Crystal  Space group  Case  Method  Remark  Result
NiSi2  Fm-3m  Os diffusion via vacancies, occupying the Ni lattice site, associated with a missing Ni atom  RPBE on r2SCAN geometries  not checked against measurements  solute–vacancy binding energy (positive = attractive) 0.03 eV
Ir(CO)3 + SiH3Cl abstraction channel of the gas-phase IrCl(CO)3 + SiH3 reaction  -  -  transition-state theory with Eckart tunneling on r2SCAN-D4//ωB97X-D3(BJ)  not checked against measurements; in ωB97M-V at 300 °C it's limited by collisions, so only an upper bound; overstated, as the saddle lies below the reactants; strong spin-orbit coupling is left out  log10 of the bimolecular rate constant in cm³/(molecule·s) at 100 °C (high-pressure limit) -9.4; log10 of the bimolecular rate constant in cm³/(molecule·s) at 200 °C (high-pressure limit) -9.3; log10 of the bimolecular rate constant in cm³/(molecule·s) at 300 °C (high-pressure limit) -9.3; log10 of the bimolecular rate constant in cm³/(molecule·s) at 400 °C (high-pressure limit) -9.5